EuGe2-type strontium digermanide / r2SCAN meta-GGA / bulk modulus 52 GPa
monoclinic Ca3Ga2P4 in C2/c / r2SCAN meta-GGA / electronic permittivity by r2SCAN 8.67